Calculated properties

TM run on K2MgGeTe4 in I-42m finished: cell volume per atom = 31.9 Å³ per atom
PBEsol+D3(BJ) run on K2AgCuTe2 in P-6m2 (remark: doubtful: it relaxed to a cell whose proportions differ from the given one's by over 8%) finished: cell volume per atom = 26.8 Å³ per atom
PET-MAD-S 1.6 (machine-learned potential) run on Zr2PdP3 in P-4m2 finished: formation energy from the elements = -1.03 eV atom⁻¹
r2SCAN meta-GGA run on ordered Ba0.5Sr0.5PtGaSn2 in Amm2 finished: cell volume per atom = 24.7 Å³ per atom
r2SCAN meta-GGA run on Ba2AgAuSb2 in Pc, +1% uniaxial strain along [100] finished: maximum first-shell Sb–neighbour separation r_max = 2.783 Å, mean lateral strain ε_lat = -0.273 %
HSE06 hybrid DFT run on Ca3YPt4Cd2 in C2 finished: cell volume per atom = 22.3 Å³ per atom
optPBE-vdW run on HfTa2V3C6 in P4/mmm finished: average DOS within approximately ±0.4 eV of the Fermi level = 0.530 states/eV per atom
HISS run on Ba2SrNa in P4mm, with the lattice vectors of Ba2SrCa finished: average DOS within approximately ±0.2 eV of the Fermi level = 1.126 states/eV per atom, Fermi-surface average of v_F = 2.784 10⁵ m/s